PBEsol run on cubic H₆MnNaRb [F4̄3m, cubic], on the lattice of KNaMnH6 (remark: doubtful) finished: hole mass (harmonic mean over directions) = 1.563 m_e
r2SCAN+D3(BJ) run on triclinic C₁₀H₁₅N₃O₈ [P1, triclinic], at 4 GPa (remark: doubtful) finished: hole mass (harmonic mean over directions) = 4.487 m_e
PBEsol run on monoclinic Al₃BGaP₅ [Cm, monoclinic], +2% uniaxial strain along [001], other dimensions held finished: hole mass (harmonic mean over directions) = 0.290 m_e, energy relative to the unstrained cell = 3.415 meV/atom, uniaxial stress, positive in tension = 3.006 GPa
PBEsol run on RbLiH2Br2Cl2 [C2], -1.2% uniaxial strain along [010] finished: hole mass (harmonic mean over directions) = 1.545 m_e
vdW-DF2 run on C10H10I2CdN6O2 [P-1] finished: hole mass (harmonic mean over directions) = 0.871 m_e
r2SCAN+D3(BJ) run on monoclinic C₆F₄I₂ [P2₁/c, monoclinic] finished: hole mass (harmonic mean over directions) = 1.843 m_e
PBEsol run on chalcopyrite CuAlS2 [I-42d], +6.75% shear strain between [100] and [001] finished: hole mass (harmonic mean over directions) = 0.668 m_e, energy relative to the unstrained cell = 12.62 meV/atom, shear stress = 3.300 GPa; vs measured: unstrained CuAlS2 (I-42d): hole mass = 1.1 m_e (single crystal, heavy holes, topmost valence band V1, from exciton translation mass 1.0-1.3, exciton reflectivity analysis)
r²SCAN run on triclinic CdCu₂S₃SeSi [P1, triclinic] (remark: doubtful) finished: hole mass (harmonic mean over directions) = 0.611 m_e
mBJ run on HfGeN2O [Cc], -1.5% biaxial strain in the (001) plane finished: hole mass (harmonic mean over directions) = 3.506 m_e
r²SCAN run on rhombohedral BiI₆InNa₂ [R3, rhombohedral], +0.5% biaxial strain in the (0001) plane finished: hole mass (harmonic mean over directions) = 0.477 m_e
r²SCAN run on Ba2Sc2O5 [P4/mmm], at 6 GPa (remark: doubtful) finished: hole mass (harmonic mean over directions) = 1.180 m_e
AM05 run on monoclinic BrCl₄InK₄ [Cm, monoclinic], +2.4% biaxial strain in the (001) plane, other dimensions held finished: hole mass (harmonic mean over directions) = 1.090 m_e
LDA run on tetragonal Cu₂NaS₄V [P4̄2m, tetragonal] (remark: doubtful) finished: hole mass (harmonic mean over directions) = 0.805 m_e
r²SCAN run on monoclinic Fr₄Mg₂Se₃Te [Cm, monoclinic] finished: hole mass (harmonic mean over directions) = 1.413 m_e
r2SCAN+rVV10 run on triclinic C₈H₆BrN₃O₂ [P1̄, triclinic], +2.4% biaxial strain in the (001) plane finished: hole mass (harmonic mean over directions) = 2.247 m_e, energy relative to the unstrained cell = 0.918 meV/atom, mean in-plane stress, positive in tension = 0.527 GPa
r²SCAN run on monoclinic Ag₂CdSSiTe₃ [Cm, monoclinic], Cm order with 50% unlike pairs finished: hole mass (harmonic mean over directions) = 0.381 m_e, energy relative to the Cm order with 67% unlike pairs = -1.564 meV/atom
HLE16 run on TeAsI [P21/m], +2.4% biaxial strain in the (100) plane, other dimensions held finished: hole mass (harmonic mean over directions) = 2.535 m_e
r²SCAN run on monoclinic N₂Sr₃ [C2/m, monoclinic], +3% uniaxial strain along [100] finished: hole mass (harmonic mean over directions) = 1.472 m_e, energy relative to the unstrained cell = 2.048 meV/atom, uniaxial stress, positive in tension = 1.041 GPa
r²SCAN run on Zn2Cd3Se3Te2 [R3m] finished: hole mass (harmonic mean over directions) = 0.281 m_e
LDA run on rhombohedral C₄F₆ [R3̄m, rhombohedral], at 4.5 GPa (remark: doubtful) finished: hole mass (harmonic mean over directions) = 4.750 m_e
LDA run on triclinic C₂₃H₁₂F₃NO₆S₄ [P1̄, triclinic], at 2 GPa (remark: doubtful: the cell isn't fully relaxed) finished: hole mass (harmonic mean over directions) = 2.837 m_e
PBEsol run on MgInF5 [C2/c] (remark: doubtful) finished: hole mass (harmonic mean over directions) = 3.739 m_e
r2SCAN+rVV10+SOC run on triclinic F₂GeH₃NOS [P1̄, triclinic], at 0.5 GPa (remark: doubtful) finished: hole mass (harmonic mean over directions) = 4.272 m_e
r²SCAN run on orthorhombic Ag₂GeSiTe₄ [Aem2, orthorhombic] finished: hole mass (harmonic mean over directions) = 0.533 m_e, energy relative to the Fmm2 order = 39.84 meV/atom